monoclinic ZrO2 [P21/c], Nb on Zr's site next to Si on Zr's site, charge -1, spin 1, about C1 symmetry, nucleus: Nb with 7 O at 2.15 to 2.30 Å, part of the defect and with the most spin by DD-PBE0 on HSE06 geometries (remark: transition-metal guests' couplings missed their lab check; the orbital term is left out, and may be large) → anisotropic hyperfine constant b of ⁹³Nb (A∥ = a + 2b) 27.2 MHz
zinc blende SiGe [F-43m, No. 216], Nb substituting for Si, an ordered alloy, charge -1, spin 1, about Td symmetry, nucleus: Nb with 4 Ge at 2.53 Å, part of the defect and with the most spin by DD-PBE0 on HSE06 geometries (remark: transition-metal guests' couplings missed their lab check; the orbital term is left out, and may be large) → anisotropic hyperfine constant b of ⁹³Nb (A∥ = a + 2b) 0.00 MHz
monoclinic hafnium(IV) oxide [P21/c, No. 14], pair made of Nb substituting for Hf and Sc substituting for Hf, charge -1, spin 1/2, about C1 symmetry, nucleus: Nb with 7 O at 1.96 to 2.28 Å, part of the defect and with the most spin by DD-PBE0 on HSE06 geometries (remark: transition-metal guests' couplings missed their lab check; the orbital term is left out, and may be large) → anisotropic hyperfine constant b of ⁹³Nb (A∥ = a + 2b) 112 MHz